With r2SCAN ΔSCF, we obtain for a Ti atom (bonded to 1 F at 1.98 Å and 5 N at 2.03 to 2.22 Å; bonded to the added F; in the electrode's outer plane against the amorphous HfO2) at interstitial F (1.8 Å into the amorphous HfO2 from the electrode's outer plane) in a stack of amorphous layers of HfO2 and SiO2 between TiN(001) contacts with 1.7 × 10¹⁴ cm⁻² of additional oxygen (remark: atoms' shifts narrowly missed their lab check; one small model of the interface; includes a wider rearrangement of the stack) a core-level Ti 2p3/2 binding energy (from the Fermi level, calibrated to one measured line) of 455.35 eV and a core-level Ti 2p binding-energy shift (relative to the mean line inside the electrode without the defect) of 0.22 eV.